Zn4WO7 [F-43m, No. 216] by DFT (LDA) → cell parameter a 8.402 Å, crystallographic density Dx 6.242 g/cm^3, mean distance to the closest neighbouring atom 1.894 Å, d_min(O–first shell) 1.860 Å, longest O bond length in the first coordination shell 1.920 Å
TiReGe [P-62m, No. 189], +2% uniaxial strain along [11-20] by DFT (LDA) (remark: doubtful: the k-mesh, or the interpolation on it, may be too coarse) → electronic density of states near the Fermi level (within about 0.2 eV) 0.241 states/eV per atom